{"compound": "Sc3GeTe2", "space_group": "R-3m", "method": "r2SCAN", "width of the hyperbolic range of photon energy [eV]": 0.06, "chroma C*": 4, "lightness L*": 68, "redness a*": 1, "yellowness b*": 4, "least plasma energy over polarisations [eV]": 1.89}
{"compound": "IrScSi", "space_group": "Pnma", "method": "r2SCAN+rVV10", "width of the hyperbolic range of photon energy [eV]": 0.00, "chroma C*": 1, "lightness L*": 73, "redness a*": 0.00, "yellowness b*": 1, "least plasma energy over polarisations [eV]": 1.52}
{"compound": "Al2Nb3TiC2", "space_group": "P3m1", "method": "r2SCAN", "width of the hyperbolic range of photon energy [eV]": 0.00, "chroma C*": 4, "lightness L*": 72, "redness a*": 3, "yellowness b*": -2, "least plasma energy over polarisations [eV]": 1.92}
{"compound": "ordered Hf0.2Ti0.8Te2", "space_group": "P-3m1", "method": "r2SCAN+rVV10", "width of the hyperbolic range of photon energy [eV]": 0.00, "chroma C*": 3, "lightness L*": 66, "redness a*": 2, "yellowness b*": -2, "least plasma energy over polarisations [eV]": 1.68}
{"compound": "Ti2MgN3", "space_group": "Immm", "method": "r2SCAN", "width of the hyperbolic range of photon energy [eV]": 0.01, "chroma C*": 7, "lightness L*": 53, "redness a*": 0.00, "yellowness b*": -7, "least plasma energy over polarisations [eV]": 3.64}
{"compound": "BiPd4Mg3", "space_group": "R-3m", "method": "r2SCAN", "width of the hyperbolic range of photon energy [eV]": 0.00, "chroma C*": 8, "lightness L*": 78, "redness a*": 5, "yellowness b*": 6, "least plasma energy over polarisations [eV]": 4.43}
{"compound": "SnBaSb2", "space_group": "I4/mcm", "method": "r2SCAN+rVV10", "width of the hyperbolic range of photon energy [eV]": 0.00, "chroma C*": 2, "lightness L*": 73, "redness a*": 2, "yellowness b*": -1, "least plasma energy over polarisations [eV]": 1.44}
{"compound": "ZnNi2Ba2", "space_group": "R-3m", "method": "r2SCAN+rVV10", "width of the hyperbolic range of photon energy [eV]": 0.00, "chroma C*": 1, "lightness L*": 75, "redness a*": -1, "yellowness b*": 0.0, "least plasma energy over polarisations [eV]": 2.07}
{"compound": "InNi2Y4Si4", "space_group": "C2/m", "method": "r2SCAN", "width of the hyperbolic range of photon energy [eV]": 0.00, "chroma C*": 4, "lightness L*": 76, "redness a*": 0.00, "yellowness b*": 4, "least plasma energy over polarisations [eV]": 1.98}
{"compound": "CaPr2Cu4P4", "space_group": "C2/m", "method": "r2SCAN", "width of the hyperbolic range of photon energy [eV]": 0.00, "chroma C*": 6, "lightness L*": 71, "redness a*": 4, "yellowness b*": 5, "share of sunlight that a flat surface absorbs [%]": 57}
{"compound": "MnP-type nickel monosilicide", "method": "r2SCAN", "width of the hyperbolic range of photon energy [eV]": 0.00, "chroma C*": 5, "lightness L*": 77, "redness a*": -4, "yellowness b*": 4, "least plasma energy over polarisations [eV]": 4.95}
{"compound": "Sc5O", "space_group": "C2/c", "method": "r2SCAN", "width of the hyperbolic range of photon energy [eV]": 0.00, "chroma C*": 1, "lightness L*": 75, "redness a*": -1, "yellowness b*": 1, "least plasma energy over polarisations [eV]": 1.19}